{"compound": "m-phase ZrO2 (P21/c) containing yttrium at 3.12% and niobium at 3.12% of all cations", "system": "unstressed, disorder represented by a single Zr30YNbO64 quasirandom cell", "method": "HSE06", "mean strain-clamped static permittivity, electronic plus ionic": 19.6, "lowest principal low-frequency permittivity at constant strain, electronic plus ionic": 16.4, "intermediate principal component of the static permittivity tensor (clamped)": 20.4, "largest principal static dielectric constant at fixed strain": 22.2}
{"compound": "polar o-ZrO2 co-doped on the cation sublattice with Lu (12.5%) and Ta (12.5%)", "system": "unstressed, disorder represented by a single Zr24Lu4Ta4O64 quasirandom cell", "method": "HSE06", "mean strain-clamped static permittivity, electronic plus ionic": 25.3, "εa at fixed strain (static, long axis)": 21.4, "ε22(0), electronic plus ionic, at fixed strain": 27.7, "static dielectric constant parallel to the polarization axis c at constant strain": 26.8}
{"compound": "Sn-doped tetragonal Hf0.5Zr0.5O2 (P42/nmc) with 6.25% of the cation sites substituted", "system": "unstressed, disorder represented by a single Hf15Zr15Sn2O64 quasirandom cell", "method": "PBEsol", "remark": "the same calculation in r2SCAN+rVV10 missed its lab check; functionals disagree widely", "mean strain-clamped static permittivity, electronic plus ionic": 69.7, "lowest principal low-frequency permittivity at constant strain, electronic plus ionic": 21.1, "intermediate principal component of the static permittivity tensor (clamped)": 85.5, "largest principal static dielectric constant at fixed strain": 102.6}
{"compound": "polar Pca2₁ phase of HfO2 with 6.25 cat.% Y and compensating vacancies on 1.56% of O sites", "system": "(001) film, equibiaxial strain +1%, one SQS realization, cell contents Hf30Y2O63", "method": "r2SCAN+rVV10", "remark": "not checked against measurements", "mean strain-clamped static permittivity, electronic plus ionic": 22.0, "clamped out-of-plane dielectric constant of the film (static)": 22.8, "average high-frequency dielectric constant ε∞": 4.66, "εa at fixed strain (static, long axis)": 19.4, "ε22(0), electronic plus ionic, at fixed strain": 23.8, "static dielectric constant parallel to the polarization axis c at constant strain": 22.8}
{"compound": "ZrO2 in the monoclinic P21/c phase with cation-site fractions of 6.25% Al and 6.25% Ga and a compensating O-site vacancy fraction of 3.12%", "system": "unstressed, disorder represented by a single Zr28Al2Ga2O62 quasirandom cell", "method": "PBEsol", "mean strain-clamped static permittivity, electronic plus ionic": 19.6, "lowest principal low-frequency permittivity at constant strain, electronic plus ionic": 17.1, "intermediate principal component of the static permittivity tensor (clamped)": 20.0, "largest principal static dielectric constant at fixed strain": 21.7}
{"compound": "Fe-doped monoclinic Hf0.5Zr0.5O2 (P21/c) with Fe on 12.5% of cation sites and charge-compensating vacancies on 3.12% of O sites", "system": "unstressed, disorder represented by a single Hf14Zr14Fe4O62 quasirandom cell", "method": "r2SCAN+rVV10", "mean strain-clamped static permittivity, electronic plus ionic": 18.9, "lowest principal low-frequency permittivity at constant strain, electronic plus ionic": 16.1, "intermediate principal component of the static permittivity tensor (clamped)": 19.3, "largest principal static dielectric constant at fixed strain": 21.2}
{"compound": "Er-doped monoclinic ZrO2 (P21/c) with Er on 18.8% of cation sites and charge-compensating vacancies on 4.69% of O sites", "system": "unstressed, disorder represented by a single Zr26Er6O61 quasirandom cell", "method": "r²SCAN", "mean strain-clamped static permittivity, electronic plus ionic": 19.0, "lowest principal low-frequency permittivity at constant strain, electronic plus ionic": 16.8, "intermediate principal component of the static permittivity tensor (clamped)": 19.5, "largest principal static dielectric constant at fixed strain": 20.7}
{"compound": "Mn-doped monoclinic Hf0.5Zr0.5O2 (P21/c) with Mn on 6.25% of cation sites and charge-compensating vacancies on 3.12% of O sites", "system": "unstressed, disorder represented by a single Hf15Zr15Mn2O62 quasirandom cell", "method": "PBEsol", "mean strain-clamped static permittivity, electronic plus ionic": 19.1, "lowest principal low-frequency permittivity at constant strain, electronic plus ionic": 16.3, "intermediate principal component of the static permittivity tensor (clamped)": 19.9, "largest principal static dielectric constant at fixed strain": 21.1}
{"compound": "monoclinic (P21/c) Hf0.5Zr0.5O2 with Er on 18.8% of the cation sites and compensating vacancies on 4.69% of the O sites", "system": "stress-free, one quasi-random Hf13Zr13Er6O61 cell", "method": "LDA", "mean strain-clamped static permittivity, electronic plus ionic": 17.4, "lowest principal low-frequency permittivity at constant strain, electronic plus ionic": 15.5, "intermediate principal component of the static permittivity tensor (clamped)": 17.9, "largest principal static dielectric constant at fixed strain": 19.0}
{"compound": "polar orthorhombic (space group No. 29) ZrO2 co-substituted with La (3.12% of cation sites) and Al (3.12% of cation sites) plus compensating O-site vacancies (1.56% of O sites)", "system": "unstressed, disorder represented by a single Zr30LaAlO63 quasirandom cell", "method": "HSE06", "mean strain-clamped static permittivity, electronic plus ionic": 25.2, "εa at fixed strain (static, long axis)": 22.1, "ε22(0), electronic plus ionic, at fixed strain": 25.8, "static dielectric constant parallel to the polarization axis c at constant strain": 27.6}
{"compound": "rutile TiO2 supercell (16 formula units) containing 1 oxygen vacancy and 2 Al substituting for Ti", "system": "lowest arrangement found, (101) film at 0% biaxial strain, space group Fmm2, the ideal rutile cell's axes, single domain at 0 K and fixed strain", "method": "r2SCAN+rVV10 with PBEsol's Born charges and ε∞", "remark": "this method missed its lab check; a very soft mode makes the permittivity uncertain normal to the film; functionals give different space groups; for one orientation of the dopants; the cell is polar, so this may be a frozen ferroelectric's response; undoped rutile TiO2 comes out much too soft", "⟨εs⟩": 373, "out-of-plane ε(0)": 680, "static dielectric tensor component εaa": 95.4, "b-axis static k value": 95.4, "static εr along c": 930}
{"compound": "polar orthorhombic (Pca21) HfO2 with C on 3.12% of the cation sites", "system": "stress-free, one quasi-random Hf31CO64 cell", "method": "LDA", "mean strain-clamped static permittivity, electronic plus ionic": 20.4, "εa at fixed strain (static, long axis)": 18.6, "ε22(0), electronic plus ionic, at fixed strain": 21.6, "static dielectric constant parallel to the polarization axis c at constant strain": 20.9}
{"compound": "polar Pca2₁ phase of Hf0.5Zr0.5O2 with 6.25 cat.% Sb and compensating vacancies on 1.56% of O sites", "system": "unstressed, disorder represented by a single Hf15Zr15Sb2O63 quasirandom cell", "method": "HSE06", "mean strain-clamped static permittivity, electronic plus ionic": 24.0, "εa at fixed strain (static, long axis)": 21.7, "ε22(0), electronic plus ionic, at fixed strain": 25.2, "static dielectric constant parallel to the polarization axis c at constant strain": 25.0}
{"compound": "polar orthorhombic (Pca21) Hf0.5Zr0.5O2 with La on 6.25% of the cation sites, compensating vacancies on 1.56% of the O sites and uncompensated vacancies on 1.56% of the O sites", "system": "stress-free, one quasi-random Hf15Zr15La2O62 cell", "method": "r2SCAN+rVV10", "remark": "not checked against measurements; the gap is narrow, which makes responses unsure", "mean strain-clamped static permittivity, electronic plus ionic": 24.3, "average high-frequency dielectric constant ε∞": 5.37, "εa at fixed strain (static, long axis)": 21.1, "ε22(0), electronic plus ionic, at fixed strain": 25.6, "static dielectric constant parallel to the polarization axis c at constant strain": 26.3}
{"compound": "coherent, periodic (111) multilayer of perovskite-phase SrTiO3 and LaScO3", "system": "2 and 2 cation planes in turn, stress-free, space group P1, pseudocubic axes a ≤ b ≤ c, single domain at 0 K and fixed strain", "method": "LDA", "remark": "the same calculation in r2SCAN+rVV10 missed its lab check; the cell is polar, so this may be a frozen ferroelectric's response; omits the quantum motion that keeps real SrTiO3 non-polar", "⟨εs⟩": 46.4, "cross-plane static dielectric constant κ": 48.2, "static dielectric tensor component εaa": 46.7, "b-axis static k value": 46.2, "static εr along c": 46.3}
{"compound": "O-deficient orthorhombic Pca2_1 HfO2 with uncompensated vacancies on 1.56% of the O sites", "system": "(001) film, biaxial misfit strain -2%, Hf32O63 computational cell", "method": "r2SCAN+rVV10", "remark": "not checked against measurements", "mean strain-clamped static permittivity, electronic plus ionic": 19.7, "clamped out-of-plane dielectric constant of the film (static)": 20.7, "average high-frequency dielectric constant ε∞": 4.90, "εa at fixed strain (static, long axis)": 17.6, "ε22(0), electronic plus ionic, at fixed strain": 20.8, "static dielectric constant parallel to the polarization axis c at constant strain": 20.7}
{"compound": "Pca2₁ HfO2", "system": "(011) film, biaxial in-plane strain of +1%", "method": "LDA", "remark": "not checked against measurements", "mean strain-clamped static permittivity, electronic plus ionic": 21.9, "clamped out-of-plane dielectric constant of the film (static)": 22.6, "average high-frequency dielectric constant ε∞": 5.15, "εa at fixed strain (static, long axis)": 19.8, "ε22(0), electronic plus ionic, at fixed strain": 24.1, "static dielectric constant parallel to the polarization axis c at constant strain": 21.8}
{"compound": "monoclinic (P21/c) HfO2 with Cd on 3.12% of the cation sites and compensating vacancies on 1.56% of the O sites", "system": "stress-free, one quasi-random Hf31CdO63 cell", "method": "r2SCAN+rVV10", "mean strain-clamped static permittivity, electronic plus ionic": 17.1, "lowest principal low-frequency permittivity at constant strain, electronic plus ionic": 14.2, "intermediate principal component of the static permittivity tensor (clamped)": 18.0, "largest principal static dielectric constant at fixed strain": 19.2}
{"compound": "8-formula-unit BaTiO3 perovskite supercell with 1 Ga substituted for Ti and 1 F for O", "system": "minimum-energy arrangement among those tried, cell and ions relaxed to zero stress, Cm, pseudocubic directions a ≤ b ≤ c, single-domain state, fixed cell, 0 K", "method": "PBEsol", "remark": "the same calculation in r2SCAN+rVV10 missed its lab check; functionals disagree over twofold along one direction; the cell is polar, so this may be a frozen ferroelectric's response", "⟨εs⟩": 98.3, "static dielectric tensor component εaa": 132, "b-axis static k value": 132, "static εr along c": 30.2}
{"compound": "Ti-substituted Pca2₁ HfO2, 6.25% of cation sites", "system": "(111) film, equibiaxial strain +3%, one SQS realization, cell contents Hf30Ti2O64", "method": "LDA", "remark": "not checked against measurements; linear only in small fields", "mean strain-clamped static permittivity, electronic plus ionic": 28.6, "clamped out-of-plane dielectric constant of the film (static)": 26.4, "εa at fixed strain (static, long axis)": 23.0, "ε22(0), electronic plus ionic, at fixed strain": 31.9, "static dielectric constant parallel to the polarization axis c at constant strain": 31.0}
{"compound": "anatase TiO2 with 2 Al for Ti and 1 O vacancy in 8 formula units", "system": "lowest arrangement found, (001) film at -2% biaxial strain, space group P1, the ideal anatase cell's axes a ≤ b, single domain at 0 K and fixed strain", "method": "LDA", "remark": "the same calculation in r2SCAN+rVV10 missed its lab check; the anatase cell is partly reconstructed; functionals give different forms of the anatase cell", "⟨εs⟩": 22.5, "out-of-plane ε(0)": 20.2, "static dielectric tensor component εaa": 19.4, "b-axis static k value": 27.7, "static εr along c": 20.4}
{"compound": "perovskite-structured BaTiO3", "system": "(001) film clamped to the lattice of SrRuO3, space group P4mm, pseudocubic axes a ≤ b, single domain at 0 K and fixed strain", "method": "LDA", "remark": "the same calculation in r2SCAN+rVV10 missed its lab check; the cell is polar, so this may be a frozen ferroelectric's response", "⟨εs⟩": 80.6, "out-of-plane ε(0)": 26.1, "static dielectric tensor component εaa": 108, "b-axis static k value": 108, "static εr along c": 26.1}
{"compound": "Ba-doped monoclinic Hf0.5Zr0.5O2 (P21/c) with Ba on 3.12% of cation sites and charge-compensating vacancies on 1.56% of O sites", "system": "epitaxially strained to the (111) plane of the polar phase at +2% biaxial strain, in its own lowest-energy orientation, single Zr16Hf15BaO63 SQS", "method": "r2SCAN+rVV10", "remark": "not checked against measurements", "mean strain-clamped static permittivity, electronic plus ionic": 19.9, "zero-frequency out-of-plane permittivity, strain-clamped, with long axis roughly 55° and twofold axis roughly 55° from the film normal and the normal in the obtuse monoclinic angle": 21.1, "average high-frequency dielectric constant ε∞": 4.86, "lowest principal low-frequency permittivity at constant strain, electronic plus ionic": 16.9, "intermediate principal component of the static permittivity tensor (clamped)": 21.2, "largest principal static dielectric constant at fixed strain": 21.7}
{"compound": "HfO2 in the monoclinic P21/c phase with cation-site fractions of 6.25% La and 6.25% Sc and a compensating O-site vacancy fraction of 3.12%", "system": "unstressed, disorder represented by a single Hf28La2Sc2O62 quasirandom cell", "method": "r2SCAN+rVV10", "mean strain-clamped static permittivity, electronic plus ionic": 18.5, "lowest principal low-frequency permittivity at constant strain, electronic plus ionic": 16.0, "intermediate principal component of the static permittivity tensor (clamped)": 18.6, "largest principal static dielectric constant at fixed strain": 20.9}